Computed values

At the MGGAC level, CuAsF5 in No. 15 (remark: not the ground state) shows a max. atomic spin moment ms of 0.813 μB. At the HISS+SOC level, Ti2WSi2 in No. 127 shows a N(E) within ~0.2 eV of EF of 0.181 states/eV per atom. According to r2SCAN+rVV10, Fe at the Rh position (13-fold site) in MoRh3Al2 in No. 123 (substituted fraction x = 1/12) has a N(E) within ~0.4 eV of EF of 0.334 states/eV per atom. According to SOGGA11, a neutral vacant Ga site in Sr2AgGa in No. 123 (supercell of 32 atoms) has a N(E) within ~0.4 eV of EF of 0.703 states/eV per atom. At the WC level, Hf at a substitutional site in cobalt in No. 225 (substituted fraction x = 1/27) shows a N(E) within ~0.4 eV of EF of 1.206 states/eV per atom, a spin polarization near EF of -60.84 %, a net μ_spin per cell of 39.23 μB and a max. atomic spin moment ms of 1.648 μB. According to r2SCAN+D3(BJ), the Ti2Nb2CN3(110) surface in No. 123 (6.5 Å thick layer) (remark: doubtful) has a N(E) within ~0.2 eV of EF of 0.449 states/eV per atom. According to HSE06 hybrid DFT, a film, in (11-20) orientation, of HgAsP (around 9 Å in thickness, indices relative to the ordered structure's axes, outermost P exchanged for N) has a CBM depth below vacuum of 4.34 eV. At the HSE06 hybrid DFT level, Co8Si3Ge in No. 6 (remark: doubtful: it includes the strain energy of another functional's geometry) shows an enthalpy of formation of -0.18 eV atom⁻¹. At the r2SCAN meta-GGA level, Bi at the Sn position in MnSn2SbO8 in No. 65 (substituted fraction x = 1/4) shows a unit-cell parameter a of 6.612 Å, a b-axis lattice constant of 6.770 Å, a unit-cell parameter c of 6.393 Å, an average distance from the dopant site to its 6 nearest neighbors of 2.245 Å and a volume change per atom of 3.900 %. According to DFT (PBEsol), Sr at the Zr position in monoclinic zirconium dioxide (substituted fraction x = 1/8) has a unit-cell parameter a of 5.238 Å, a b-axis lattice constant of 5.260 Å, a unit-cell parameter c of 5.409 Å, an average distance from the dopant site to its 7 nearest neighbors of 2.442 Å and a volume change per atom of 5.399 %. According to HISS, the TaFe(110) surface in No. 221 (6.4 Å thick layer) (remark: doubtful) has a work function Φ of 4.57 eV. According to DFT (PBEsol), FePtPdNi5 in Amm2 has a N(E) within ~0.4 eV of EF of 1.228 states/eV per atom and a max. atomic spin moment ms of 2.960 μB. At the r2SCAN+D3(BJ) level, N at the O position (4-fold site) in Ba2LaSbO6 in No. 12 (substituted fraction x = 1/24) shows a net μ_spin per cell of 1 μB and a max. atomic spin moment ms of 0.701 μB. According to SOGGA, Hf3Zr2C2N3 in No. 160 has a N(E) within ~0.4 eV of EF of 0.249 states/eV per atom. According to r2SCAN+SOC, Y2Pd6Sb3 in No. 189 has an enthalpy of formation of -0.72 eV atom⁻¹. At the r2SCAN+D3(BJ) level, a 2D form of NbWS4 in No. 8 (1L) shows a N(E) within ~0.2 eV of EF of 0.404 states/eV per atom. At the DFT-LDA level, a neutral vacant Se site (site 3 of 4) in MoVS2Se2 in No. 6 (24-atom cell, chemical potentials of the pure elements) (remark: doubtful: it includes the strain energy of another functional's geometry) shows an E_form of 1.78 eV. At the BEEF-vdW level, H at the C position (site 1 of 2) in Hf4NbC2N3 in No. 8 (substituted fraction x = 1/6) shows a N(E) within ~0.4 eV of EF of 0.309 states/eV per atom. At the DFT (PBEsol) level, a neutral Te-on-Y antisite in Y3In3ZrTe8 in No. 166 (supercell of 30 atoms) shows a calculated E_LUMO − E_HOMO of 0.000 eV. According to rVV10, a neutral vacant Ta site (site 2 of 2) in Ta2WVS8 in No. 25 (supercell of 24 atoms) has a N(E) within ~0.4 eV of EF of 0.538 states/eV per atom, a net μ_spin per cell of 0.000 μB and a max. atomic spin moment ms of 0.000 μB. At the PET-OMat-S (machine-learned potential) level, Mg5Hf3 in No. 123 shows an incompressibility of 53 GPa. At the r2SCAN+SOC level, Hf3TaPt4Si4 in No. 6 shows a N(E) within ~0.4 eV of EF of 0.363 states/eV per atom and an enthalpy of mixing ΔH_mix from the Pnma end members HfPtSi and TaPtSi of 5.445 meV per atom. According to r2SCAN meta-GGA, Hf2TiTe6 in No. 164 has a N(E) within ~0.4 eV of EF of 0.314 states/eV per atom. According to r2SCAN meta-GGA, BaCaZn2Sn2 in No. 164 (remark: doubtful: it includes the strain energy of another functional's geometry) has an enthalpy of formation of -0.58 eV atom⁻¹.